reactant complex (RC) for Ta(CH₃)₃Cl₂ + CH₃C(O)OH → Ta(CH₃C(O)O)(CH₃)₃Cl + HCl (protolysis, gas phase), spin-zero state
functional: ωB97M-V//ωB97X-D3(BJ)
remark: not checked against measurements
298 K enthalpy referenced to the isolated reactants: -45.8 kJ/mol

post-reaction complex for the gas-phase ligand metathesis WH(O)Cl₃ + AlH₃ → WH₂(O)Cl₂ + AlH₂Cl, spin-zero state
functional: PW6B95-D3(BJ)//ωB97X-D3(BJ) (ωB97X-V for some structures)
remark: not checked against measurements
298 K enthalpy referenced to the isolated reactants: -179.7 kJ/mol

reactant complex of the gas-phase protolysis MoCp2Cl2 + N2H4 → Mo(NH2NH)Cp2Cl + HCl, spin-zero state
functional: PW6B95-D3(BJ)//ωB97X-D3(BJ)
remark: not checked against measurements
298 K enthalpy referenced to the isolated reactants: -34.3 kJ/mol

reactant complex (RC) for the ligand-exchange reaction ScHBr₂ + BH₃ → ScH₂Br + BH₂Br in the gas phase, spin-zero state
functional: PW6B95-D3(BJ)//ωB97X-D3(BJ)
remark: not checked against measurements
298 K enthalpy referenced to the isolated reactants: -249.0 kJ/mol

the product complex of the gas-phase ligand exchange Ir(acac)(cod) + TiCl4 → Ir(cod)Cl + Ti(acac)Cl3, singlet; acac: acetylacetonate, cod: 1,5-cyclooctadiene
functional: PW6B95-D3(BJ)//ωB97X-D3(BJ)
remark: not checked against measurements
298 K enthalpy referenced to the isolated reactants: -121.6 kJ/mol

intermediate in the gas-phase ligand-exchange reaction MoI₄ + Zn(C₂H₅)₂ → Mo(C₂H₅)I₃ + Zn(C₂H₅)I, triplet, with both the old and the new bonds, off the path
functional: ωB97M-V//ωB97X-D3(BJ)
remark: not checked against measurements
298 K enthalpy referenced to the isolated reactants: -35.3 kJ/mol

the reactant complex of the gas-phase abstraction TaI5 + GeH3 → TaI4 + GeH3I, doublet
functional: PBE0-D3(BJ)//ωB97X-D3(BJ)
remark: not checked against measurements; strong spin-orbit coupling is left out
298 K enthalpy referenced to the isolated reactants: -31.2 kJ/mol

an intermediate of the gas-phase insertion CoCl2 + SiF2 → Co(SiClF2)Cl, quartet, with both the old and the new bonds
functional: PW6B95-D3(BJ)//ωB97X-D3(BJ)
remark: not checked against measurements
298 K enthalpy referenced to the isolated reactants: -88.7 kJ/mol

intermediate of the gas-phase ligand exchange Si(CH3)3(N(CH3)2) + SiCl(CH3)3 → SiCl(CH3)2(N(CH3)2) + Si(CH3)4, singlet, whose only reacting bonds are the old Si-C and the new Si-C
functional: r2SCAN-D4//ωB97X-D3(BJ)
remark: not checked against measurements
298 K enthalpy referenced to the isolated reactants: 171.1 kJ/mol

reactant complex of the gas-phase abstraction Ir(EtCp)(CO)2 + H → Ir(cyclo[C(CHCH3)CHCHCHCH])(CO)2 + H2, S = 1/2
functional: PW6B95-D3(BJ)//ωB97X-D3(BJ)
remark: not checked against measurements
298 K enthalpy referenced to the isolated reactants: -105.6 kJ/mol

the reactant complex of the gas-phase abstraction Ga(C2H5)3 + F → Ga(CH3CH)(C2H5)2 + HF, doublet
functional: ωB97M-V//ωB97X-D3(BJ)
remark: not checked against measurements
298 K enthalpy referenced to the isolated reactants: -307.6 kJ/mol

reactant complex of the gas-phase oxidative addition MoHCp(CO)2 + HCl → MoH2CpCl(CO)2, spin-zero state
functional: PW6B95-D3(BJ)//ωB97X-D3(BJ)
remark: not checked against measurements
298 K enthalpy referenced to the isolated reactants: -53.9 kJ/mol

prereaction complex for gas-phase formation of ScClI₂ and HCl from ScCl₂I and HI by protonolysis, spin-zero state
functional: PW6B95-D3(BJ)//ωB97X-D3(BJ)
remark: not checked against measurements
298 K enthalpy referenced to the isolated reactants: -58.0 kJ/mol

prereaction complex for gas-phase formation of Sc(NH₂)₃ and HCl from Sc(NH₂)₂Cl and NH₃ by protonolysis, spin-zero state
functional: PW6B95-D3(BJ)//ωB97X-D3(BJ)
remark: not checked against measurements
298 K enthalpy referenced to the isolated reactants: -110.9 kJ/mol

product complex of the gas-phase protolysis Ta((CH3)3CN)(N(CH3)2)3 + HCOOH → Ta((CH3)3CN)(N(CH3)2)2(HCOO) + HN(CH3)2, spin-zero state
functional: r2SCAN-D4//ωB97X-D3(BJ)
remark: not checked against measurements
298 K enthalpy referenced to the isolated reactants: -159.6 kJ/mol

product complex of the gas-phase protolysis Rh(EtCp)(chd) + PH3 → Rh(PH2)(chd) + EtCpH, singlet; EtCpH: 1-ethylcyclopentadiene, chd: 1,3-cyclohexadiene
functional: PW6B95-D3(BJ)//ωB97X-D3(BJ)
remark: not checked against measurements
298 K enthalpy referenced to the isolated reactants: 42.4 kJ/mol